intermetallic V₂Cu₃Ga₈ (space group I4̄3d, #220) by DFT-r2SCAN => V 3d projected DOS at the Fermi level (states/eV per V atom) 0.71, Cu 3d projected DOS at the Fermi level (states/eV per Cu atom) 0.041, Ga 4s projected DOS at the Fermi level (states/eV per Ga atom) 0.010, Ga 4p projected DOS at the Fermi level (states/eV per Ga atom) 0.13
C9H14O2 (space group P21) by r2SCAN+rVV10 => effective hole mass m_h parallel to [101̄] 2.8 m_e, m_h* along b 4.0 m_e
Zr₄ZnO₂ (zirconium zinc oxide) (space group Cmcm, #63) by DFT-r2SCAN => average atomic basin volume of zirconium from Bader analysis 16.1 Å³, average atomic basin volume of zinc from Bader analysis 22.2 Å³, average atomic basin volume of oxygen from Bader analysis 10.9 Å³
intermetallic CaYAu₂ (space group P4/mmm, #123) by DFT-r2SCAN => Fermi-level DOS including spin-orbit effects 0.51 per eV per atom
Tl₂AgAsCl₆ (space group I4/m, #87) by r2SCAN+rVV10 => average atomic basin volume of thallium from Bader analysis 31.5 Å³, average atomic basin volume of silver from Bader analysis 17.7 Å³, average atomic basin volume of arsenic from Bader analysis 13.9 Å³, average atomic basin volume of chlorine from Bader analysis 27.6 Å³
Pd₈GaTe₂ (palladium gallium telluride) (space group C2/m, #12) by DFT-r2SCAN => ε″ (interband, 0.5 eV) 81, ε″ (interband, 0.75 eV) 46, ε″ (interband, 1 eV) 34, ε″ (interband, 1.25 eV) 27, ε″ (interband, 1.5 eV) 21, ε″ (interband, 2 eV) 17
K₂ThPuTe₄ (potassium thorium plutonium telluride) (space group P2/m, #10) by r2SCAN+rVV10 => distance between the nearest thorium and tellurium atoms 3.14 angstrom, distance between the nearest plutonium and tellurium atoms 3.20 angstrom, distance between the nearest potassium and tellurium atoms 3.46 angstrom
Cr5Ir6Al (space group Immm), 193Ir Mössbauer spectrum by DFT-r2SCAN => average Mössbauer isomer shift (IS) referenced to iridium metal 0.82 mm/s
La₈O₈Te₃Se (space group P4/mmm, #123) by DFT-r2SCAN => mean Bader charge on lanthanum atoms 2.02 e, mean Bader charge on oxygen atoms -1.35 e, mean Bader charge on tellurium atoms -1.32 e, mean Bader charge on selenium atoms -1.40 e
SnNb3(PO4)6 (space group R3) by r2SCAN shifted to the HSE06 gap => calculated absorption onset energy minus bandgap 0.01 eV, photon energy at which the direct absorption coefficient reaches 10 μm⁻¹ 1.07 eV, 589 nm absorption coefficient due to k-conserving transitions 0.00 per μm, maximum theoretical PV efficiency for a 0.5-micrometer-thick absorber (direct absorption only) 17.9 %
CsK3ZnBi2 (space group P63/mmc) by DFT-HSE06 => calculated E_g 1.07 eV
intermetallic Ag₅AuZn₂ (space group Pbam, #55) by DFT-r2SCAN => g(E_F) 0.24 per eV per atom
Sr₆YAl(BO₃)₆ (space group R3̄, #148) by DFT-r2SCAN => elastic constant C15 7.0 GPa
BaNb(PO₄)₂ (space group C2/m, #12) by DFT-r2SCAN => G-modulus 33.9 GPa, Young's modulus (Y) 86.4 GPa, negative ratio of transverse to axial strain 0.27, crystallographic density D_x 3.97 g/cm³, modulus of hydrostatic compression 55.0 GPa, elastic anisotropy index Aᵁ 0.99
LaNi₆Ge₄ (lanthanum nickel germanide) (space group P6̄m2, #187) by DFT-r2SCAN => g(E_F) 0.59 per eV per atom
VNiRhPt (space group I-4m2) by DFT-r2SCAN => bare conduction-electron plasma energy E_p 3.93 eV, energy of the lowest plasmon mode 22.67 eV, solar absorptance at zero transmittance 32 %, daylight transmittance of a 10 nm film 7 %, bandwidth of hyperbolic dispersion 0.00 eV, mean interband ε″ (800–2500 nm) 56
intermetallic ScCoIn (space group Cmcm, #63) by DFT-r2SCAN => real permittivity ε′ at 633 nm 5.7, ε″(633 nm) 15
W4Mo3 (space group I4/mmm) by DFT-r2SCAN => elastic constant C11 528 GPa, elastic constant C12 186 GPa, elastic constant C13 183 GPa, elastic constant C33 530 GPa, elastic constant C44 132 GPa, elastic constant C66 131 GPa
LaMgZn₂Si₂ (lanthanum magnesium zinc silicide) (space group P3̄m1, #164) by DFT-r2SCAN => V/N 19.1 Å³ per atom
Ca3Ga3SbSi2O14 (space group P321) by DFT-r2SCAN => elastic constant C11 162 GPa, elastic constant C12 84.9 GPa, elastic constant C13 81.4 GPa, elastic constant C33 232 GPa, elastic constant C44 32.7 GPa, elastic constant C14 1.7 GPa
Rb3LiZn2F9 (space group P-3m1) by DFT-HSE06 => magnitude of the largest Zn magnetic moment within atomic spheres 0.13 μB, magnitude of the largest F magnetic moment within atomic spheres 0.10 μB
Cs₃NpO₂Cl₄ (space group C2/c, #15) by r2SCAN+U => ΔE_hull 0.0 meV atom⁻¹, crystallographic density D_x 4.12 g/cm³
Ni2Mn3V(PO4)6 (space group P1) by r2SCAN+U => electron effective mass m_e* at 3° from c 0.87 m_e, effective mass m_n* for electrons 4° away from the a axis 0.88 m_e
BaIr₄Se₈ (barium iridium selenide) (space group C2/m, #12) by DFT-r2SCAN => occupation n_5p per Ba atom 6.0, normalized first moment of the occupied Ba 5p projected density of states about the VBM -13.76 eV, occupation n_5d per Ir atom 7.7, normalized first moment of the occupied Ir 5d projected density of states about the VBM -2.68 eV, occupation n_4p per Se atom 4.4, normalized first moment of the occupied Se 4p projected density of states about the VBM -3.66 eV
Ti₂CrPt₂CuAl₂ (space group P4̄m2, #115) by DFT-r2SCAN => occupation n_3d per Ti atom 2.9, occupied Ti 3d band centre relative to E_F -2.54 eV, occupation n_3d per Cr atom 5.4, occupied Cr 3d band centre relative to E_F -1.21 eV, occupation n_5d per Pt atom 8.9, occupied Pt 5d band centre relative to E_F -4.75 eV
Zr₂Co₄P₃ (zirconium cobalt phosphide) (space group P6̄2m, #189) by DFT-r2SCAN => mean Bader charge on zirconium atoms 1.71 e, mean Bader charge on cobalt atoms -0.13 e, mean Bader charge on phosphorus atoms -0.97 e
PuMgBe₂H₈ (plutonium magnesium beryllium hydride) (space group P3̄, #147) by DFT-r2SCAN => principal component of the electric field gradient at the magnesium site -1.35 ×10²¹ V/m², EFG asymmetry (Mg) 0.10, magnitude of the Mg quadrupole coupling constant 6.48 MHz, highest Mg NQR frequency 1.94 MHz, principal component of the electric field gradient at the beryllium site 0.07 ×10²¹ V/m², EFG asymmetry (Be) 0.42
Cs₃(SeO₄)F (space group I4/mcm, #140) by DFT-HSE06 => calculated E_g 6.23 eV
intermetallic Mg₆Pd₂Au (space group P3̄m1, #164) by DFT-r2SCAN => unscreened plasma frequency 6.70 eV, root-mean-square Fermi velocity 9.82 ×10⁵ m/s, λ × ρ_0 11.1 ×10⁻¹⁶ Ω m², smallest intraband plasma frequency 6.02 eV, largest principal plasma frequency 7.02 eV, ρ × λ (best axis) 10.3 ×10⁻¹⁶ Ω m²
In2Ga2Ge (space group P4/mbm) by DFT-r2SCAN => g(E_F) 0.37 per eV per atom
Li3CeSc2Te6 (space group C2/m) by r2SCAN+rVV10 => E_f -1.41 eV/atom
HfAs₂ (hafnium arsenide) (space group Pnma, #62) by DFT-r2SCAN => lightness (L*) 76, CIE a* -1, b* 0.00, colour coordinate C* (CIELAB) 1